Computed values

orthorhombic Ta3NbAu6 (Amm2, #38) by DFT-PBEsol => polycrystalline longitudinal elastic wave velocity vl 4.007 km s⁻¹, polycrystalline transverse sound velocity 1.895 km s⁻¹, Debye temperature (elastic) 246.8 K
orthorhombic molybdenum trisulfide (MoS3) (Imma, #74), (001)-plane biaxial strain: +2% by DFT (LDA) => mean density of states in a window of roughly ±0.2 eV centred on EF 0.681 states/eV per atom
CrPb2 (P6222) by DFT-r2SCAN (remark: not the ground state) => magnetization M 1.45 Bohr magnetons per atom
half-Heusler TaFeSb (F-43m), +2.4% biaxial strain in the (111) plane by DFT-PBEsol => strain energy 18.03 meV/atom, mean in-plane normal stress in the tension-positive convention 6.955 GPa
tetragonal AgGa2BiSe2 (I-4m2, #119) by DFT-r2SCAN => average volume per atom 27.4 Å³/atom
Tl2AgIrCl6 (P-3m1) by DFT-PBEsol (remark: without LO-TO splitting) => highest-frequency Γ mode without LO–TO splitting 323 cm^-1
trigonal Hf3PtS3Se5 (P3m1, #156) by B3LYP => computed bandgap 1.14 eV
orthorhombic ScIn2S4 (Imma, #74) by r²SCAN+SOC => E_form -1.20 eV/atom